Calculations on interstitial Ta in alpha-aluminum oxide (charge +2, spin 1/2, about Ci symmetry, nucleus: O with 4 Al at 1.88 to 2.21 Å and 1 Ta at 2.08 Å, 2.08 Å from the atom with the most spin, mean of 2 alike) with r2SCAN on HSE06 geometries (remark: this charge is never the stable one) yield a ¹⁷O C_Q of -1.15 MHz and a Voronoi spin population of the atom of 0.032 electrons. Calculations on a W-on-In substitution paired with antisite Zn on the Ga sublattice in monoclinic IGZO in P2/m, #10 (Ga and Zn ordered in rows, charge 0, spin 1, on the In site with 6 O at a mean 2.19 Å, about Cs symmetry, nucleus: O with 1 Zn at 2.02 Å, 1 W at 2.03 Å and 2 In at 2.21 to 2.23 Å, 2.03 Å from the atom with the most spin, mean of 2 alike) with r2SCAN on HSE06 geometries (remark: sensitive to the k-mesh) yield a ¹⁷O C_Q of 0.84 MHz and a Voronoi spin population of the atom of 0.046 electrons. With r2SCAN on HSE06 geometries, we obtain for an Ag-on-Zn substitution paired with interstitial Li in zincite (zinc(II) oxide) (charge +1, spin 1/2, about Cs symmetry, nucleus: O with 3 Zn at 1.95 to 1.99 Å and 1 Ag at 2.03 Å, 2.03 Å from the atom with the most spin) a ¹⁷O C_Q of -2.32 MHz and a Voronoi spin population of the atom of 0.160 electrons. With r2SCAN on HSE06 geometries, we obtain for a Ti-on-Hf substitution paired with a Zr-on-Hf substitution in monoclinic hafnia (charge +1, spin 1/2, about C1 symmetry, nucleus: O with 1 Ti at 2.06 Å, 1 Zr at 2.24 Å and 1 Hf at 2.27 Å, with the most spin) a ¹⁷O C_Q of -11.2 MHz and a Voronoi spin population of the atom of 0.691 electrons. With r2SCAN on HSE06 geometries, we obtain for a Tc-on-Ge substitution in tetragonal germania (charge 0, spin 3/2, about D2h symmetry, nucleus: O with 2 Ge at 1.86 Å and 1 Tc at 1.98 Å, 1.98 Å from the atom with the most spin, mean of 2 alike) a ¹⁷O C_Q of 6.95 MHz and a Voronoi spin population of the atom of 0.078 electrons. With r2SCAN on HSE06 geometries, we obtain for a Ru-on-Zr substitution in monoclinic zirconium dioxide in P21/c, #14 (charge 0, spin 1, about C1 symmetry, nucleus: O with 1 Ru at 1.98 Å and 2 Zr at 2.07 to 2.09 Å, 1.98 Å from the atom with the most spin) a ¹⁷O C_Q of -4.47 MHz and a Voronoi spin population of the atom of 0.015 electrons. With r2SCAN on HSE06 geometries, we obtain for F on O's site next to N on O's site in HfZrO4 in Pc (polar orthorhombic phase, Hf and Zr in alternate (001) planes, charge +1, spin 1/2, on the O site with 1 Hf and 2 Zr at a mean 2.11 Å and the O site with 2 Hf and 1 Zr at a mean 2.11 Å, about C1 symmetry, nucleus: O with 2 Zr at 2.03 to 2.14 Å and 1 Hf at 2.14 Å, 2.82 Å from the atom with the most spin) (remark: this charge is never the stable one) a ¹⁷O C_Q of 1.64 MHz and a Voronoi spin population of the atom of 0.024 electrons. With HSE06, we obtain for N on O's site next to N on O's site in HfSiO4 in I41/amd (charge -1, spin 1/2, about C1 symmetry, nucleus: O with 1 Si at 1.62 Å and 2 Hf at 2.18 to 2.23 Å, 2.85 Å from the atom with the most spin) (remark: this charge is never the stable one; the sign means little, as η is near 1) a ¹⁷O C_Q of 2.70 MHz and an asymmetry of the EFG tensor of 0.92. With r2SCAN on HSE06 geometries, we obtain for a Hf-on-In substitution paired with a Zn-on-In substitution in c-indium(III) oxide (charge +1, spin 1/2, on the In site with 6 O at a mean 2.19 Å and the In site with 6 O at a mean 2.19 Å, about C1 symmetry, nucleus: O with 1 Zn at 2.06 Å and 3 In at 2.24 to 2.34 Å, 2.6 Å from the atom with the most spin) (remark: a lower, rearranged state exists) a ¹⁷O C_Q of -5.80 MHz and a Voronoi spin population of the atom of 0.319 electrons. With r2SCAN on HSE06 geometries, we obtain for a La-on-Zr substitution paired with a La-on-Zr substitution in tetragonal zirconium orthosilicate in I41/amd, #141 (charge -1, spin 1/2, about Cs symmetry, nucleus: O with 1 Si at 1.62 Å and 2 La at 2.39 to 2.41 Å, with the most spin) a ¹⁷O C_Q of -4.83 MHz and a Voronoi spin population of the atom of 0.303 electrons.